DFT results

We ran r2SCAN+rVV10 on Ga10La3Li [Pmmm, No. 47] and found that its volume is 20.7 Å³/atom.
We ran RPBE on the Sn5Sr3 (101) surface [Cmcm, No. 63] (slab: large) and found that its adsorption energy of COOH by RPBE is -1.01 eV, its adsorption energy of HCOO by RPBE is -2.73 eV and its adsorption energy of COOH less that of HCOO by RPBE is 1.714 eV.
When the RhZn15O16 (021) surface [Cm, No. 8] is calculated with r2SCAN meta-GGA, the surface energy is 1.11 J/m2.
When the hafnium tin carbide MAX phase (0001) surface is calculated with DFT (PBEsol), the surface energy is 1.96 J/m2.
We ran r2SCAN meta-GGA on a S_i center in W3Ta [Immm, No. 71] and found that its binding energy of one added S atom is -3.84 eV, its volume that one added S atom takes up is 20.3 Å³ and its change of the cell's net moment with one S atom added is 0.00 μB.
When Zn3Cs2S4 [Ibam, No. 72] is calculated with r2SCAN meta-GGA, the bulk modulus is 33 GPa.
When the Al2Cu2TeS3 (101) surface [C2, No. 5] is calculated with r2SCAN+rVV10, the surface energy is 0.68 J/m2.
When the wurtz-stannite CdAg2GeS4 (120) surface is calculated with r2SCAN meta-GGA (remark: perhaps lowered by a distortion), the surface energy is 0.25 J/m2.
We ran r2SCAN meta-GGA on AgGe15Te8Se8 [P1, No. 1] and found that its volume is 26.0 Å³/atom.
When Zn2Cu6Ge [P-1, No. 2] is calculated with r2SCAN meta-GGA, the density is 8.76 g/cm³, the energy above competing phases is 44 meV/atom, the cohesive energy is 3.38 eV/atom and the states at Fermi level is 0.26 per eV per atom.
When Rh4CaNaGe4 [P4/mmm, No. 123] is calculated with r2SCAN meta-GGA, the volume is 17.8 Å³/atom.
We ran r2SCAN meta-GGA on HfNb4C4 [I4/m] and found that its shear modulus is 148 GPa and its Young's modulus is 368 GPa.
We ran HSE06 hybrid DFT on GaCdSbTe [Pmn21, No. 31] and found that its calculated band gap is 1.05 eV.
We ran r2SCAN meta-GGA on the (21-30) surface of 2H-SiC [P63mc] and found that its surface energy is 2.83 J/m2. As measured, SiC (hexagonal, P63mc) has a mean surface energy of 3 J/m².
We ran r2SCAN meta-GGA on the Ho3ONSe2 (20-1) surface [C2/m, No. 12] and found that its surface energy is 0.61 J/m2.
We ran an optimally tuned hybrid (PBE-based, with a spin-orbit correction) on Sn3BaO4 [P-62c, No. 190] and found that its calculated excess of the least direct gap over the band gap, by the optimally tuned hybrid is 0.00 eV.
We ran r2SCAN meta-GGA on the Ru6Ta5Li (323) surface [Immm, No. 71] and found that its work function is 3.98 eV.
We ran G0W0 with spin-orbit coupling on BaPbTi2O6 [Amm2] and found that its calculated band gap is 3.63 eV.
We ran r2SCAN meta-GGA on Zn5Pd4La2 [Fmmm, No. 69] and found that its shear modulus is 33 GPa and its Young's modulus is 89 GPa.
We ran HSE06 with spin-orbit coupling where it matters, averaged at 300 K, over all directions on FeSi-type ruthenium monosilicide [P213, No. 198] and found that its mean hole mass in HSE06 is 1.26 mₑ.
When the In9Cu11 (010) surface [P2/m, No. 10] is calculated with r2SCAN meta-GGA, the surface energy is 0.93 J/m2.
When Se on Sn's site in Ba4Sn3O10 [Cmce] is calculated with r2SCAN, against HSE06's band edges, the defect's donor level, below the conduction-band bottom is 2.74 eV and the defect's deepest level, from the nearer band edge is 1.92 eV.
When the NbZr2C3 (010) surface [Pnma, No. 62] is calculated with r2SCAN meta-GGA, the adsorption energy of CO by r2SCAN is -1.089 eV.
We ran r2SCAN+rVV10 on the ZrCrTe4 (001) surface [P2/m, No. 10] and found that its surface energy is 0.20 J/m2.